When tetragonal TaRh3Al2 (P4/mmm) is calculated with DFT-r2SCAN, the mean Bader basin volume (Ta) is 13.9 Å³, the mean Bader basin volume (Rh) is 20.0 Å³ and the mean Bader basin volume (Al) is 4.9 Å³.
We ran DFT-r2SCAN on Sc3Ir2Pd (P4/mmm) and found that its unscreened plasma energy of free electrons is 4.76 eV, its least unscreened plasma energy over polarisations is 3.33 eV, its lowest plasmon is 11.65 eV, its plasmonic quality −ε1/ε2 at 633 nm is 0.56, its sunlight absorbed by an opaque piece is 39 % and its daylight through a 10 nm film is 40 %.
We ran r2SCAN+rVV10 on Rb2Y2USe6 (C2/m) and found that its electrons per atom (filled shells, Rb 4p) is 6.0, its band centre from the valence band top (filled shells, Rb 4p) is -11.18 eV, its electrons per atom (filled shells, Y 4d) is 1.7, its electrons per atom (filled shells, U 6d) is 2.4, its electrons per atom (filled shells, U 5f) is 2.9 and its band centre from the valence band top (filled shells, U 5f) is -0.66 eV.
We ran DFT-r2SCAN on tetragonal ZnGa5 (P4/mmm) and found that its states at the Fermi level per eV per atom of its element (Zn 3d) is 0.009, its states at the Fermi level per eV per atom of its element (Ga 4s) is 0.12 and its states at the Fermi level per eV per atom of its element (Ga 4p) is 0.23.